Relaxed structures from a DFT study of the recoil ejection of I from the surface of Si(111), with one H on each top Si atom, then modified (H replaced by I: 7.8 per nm²)

They can include metastable forms, forms that only their symmetry keeps from distorting, and reference structures, such as a clean host or a free molecule. Many lattices were held, and may come from another functional. Learned potentials proposed many of the starting structures, and made any amorphous part.

A slab (9 H, 9 I and 54 Si atoms), relaxed in r2SCAN with the first 27 atoms held:
72
Lattice="11.531 0 0 -5.7655 9.9861 0 0 0 25" pbc="T T F"
H 1.922 1.11 2
H 5.765 1.11 2
H 9.609 1.11 2
H 0 4.438 2
H 3.844 4.438 2
H 7.687 4.438 2
H -1.922 7.767 2
H 1.922 7.767 2
H 5.766 7.767 2
Si 1.922 1.11 3.496
Si 5.765 1.11 3.496
Si 9.609 1.11 3.496
Si 0 4.438 3.496
Si 3.844 4.438 3.496
Si 7.687 4.438 3.496
Si -1.922 7.767 3.496
Si 1.922 7.767 3.496
Si 5.766 7.767 3.496
Si 0 0 4.28
Si 3.844 0 4.28
Si 7.687 0 4.28
Si -1.922 3.329 4.28
Si 1.922 3.329 4.28
Si 5.766 3.329 4.28
Si -3.844 6.657 4.28
Si 0 6.657 4.28
Si 3.844 6.657 4.28
Si 0 0.001 6.629
Si 3.843 0.001 6.629
Si 7.687 0.001 6.629
Si -1.922 3.33 6.629
Si 1.921 3.33 6.629
Si 5.765 3.33 6.629
Si -3.844 6.659 6.629
Si 0 6.659 6.629
Si 3.843 6.659 6.629
Si 0 2.22 7.415
Si 3.843 2.22 7.415
Si 7.687 2.22 7.415
Si -1.922 5.549 7.415
Si 1.921 5.549 7.415
Si 5.765 5.549 7.415
Si -3.844 8.878 7.415
Si 0 8.878 7.415
Si 3.843 8.878 7.415
Si -0.001 2.218 9.77
Si 3.842 2.218 9.77
Si 7.686 2.218 9.77
Si -1.923 5.547 9.77
Si 1.92 5.547 9.77
Si 5.764 5.547 9.77
Si -3.845 8.875 9.77
Si -0.001 8.875 9.77
Si 3.842 8.875 9.77
Si 1.921 1.109 10.536
Si 5.764 1.109 10.536
Si 9.608 1.109 10.536
Si -0.001 4.437 10.536
Si 3.842 4.437 10.536
Si 7.686 4.438 10.536
Si -1.923 7.766 10.536
Si 1.921 7.766 10.536
Si 5.764 7.766 10.536
I 1.923 1.119 12.983
I 5.766 1.118 12.983
I 9.611 1.119 12.983
I 0.001 4.447 12.983
I 3.845 4.448 12.983
I 7.688 4.448 12.983
I -1.921 7.776 12.983
I 1.923 7.776 12.983
I 5.767 7.776 12.983
